First-principles data

DFT (PBE) run on Cr5Te8 in P-3m1, at 2 GPa finished: cell parameter a = 7.818 angstrom, c-axis length = 5.998 angstrom, crystallographic density Dx = 6.700 g cm⁻³, mean nearest-neighbour distance = 2.713 angstrom
DFT-LDA run on half-Heusler BiCoZr finished: ΔEf = -0.48 eV per atom
PET-OMAD-S (machine-learned potential) run on SnZrSe2Te2, sheet, +1.2% biaxial strain in its plane finished: strain-induced change in total energy = 2.253 meV/atom, mean in-plane stress (σxx + σyy)/2 (negative in compression) = 0.668 N/m
DFT (PBEsol) run on CsCuO in Cmcm (remark: without LO-TO splitting) finished: highest optical phonon frequency at Γ = 623 cm⁻¹
r2SCAN meta-GGA run on ordered Ta0.5Nb0.5C in P4/mmm, #123 finished: bulk modulus = 325 GPa
r²SCAN+D4 run on BiSrO2I in Cmcm, #63, +1% (010) biaxial strain finished: static εr = 13.1
DFT (PBEsol) run on LuYNi2In in Amm2 finished: density of states within about 0.2 eV of the Fermi energy = 0.550 states/eV per atom
DFT (PBE) run on ordered Mg0.75Cd0.125Zn0.125O in P4/mmm, #123 finished: calculated bandgap energy = 1.28 eV
GW (G0W0@PBE) run on SnS2 in I-42d finished: calculated Eg^dir = 3.054 eV; vs measured: SnS2 (CdI2 type, P-3m1): smallest direct gap 2.88 eV (single crystal, forbidden direct transitions, optical absorption)
r2SCAN meta-GGA run on Sn2Ni2Cu3Ag in Amm2, #38, -1.5% (010) biaxial strain finished: calculated bandgap energy = 0.00 eV
GFN1-xTB (tight binding) run on HfTi5C2N2 in C2 finished: modulus of rigidity (Hill average) = 69.21 GPa, VRH Young's modulus = 185.4 GPa, Poisson's ratio from the Hill-averaged bulk and shear moduli = 0.340, longitudinal wave velocity of the polycrystalline aggregate = 6.546 km/s, transverse elastic wave velocity in the polycrystal = 3.225 km/s, elastic Debye temperature θD = 474.5 K
HSE06 hybrid DFT run on hexagonal HgO in P3121, #152 finished: calculated bandgap energy = 2.24 eV; vs measured: HgO (Pnma): band gap 2.19 eV (photoconductivity)
LAK run on TaBiBa2O6 in P4/mmm, #123 (remark: doubtful: it includes the strain energy of another functional's geometry) finished: ΔEf = -2.65 eV per atom
HSE06@PBE run on α-SnCsBr3 finished: calculated bandgap energy = 0.79 eV
HSE06 hybrid DFT run on ordered Hg0.5Cd0.5Se in P3m1, #156 finished: calculated bandgap energy = 0.19 eV
rev-vdW-DF2 run on CdSiSbCl in P3m1, #156 finished: atomic volume = 28.5 A^3/atom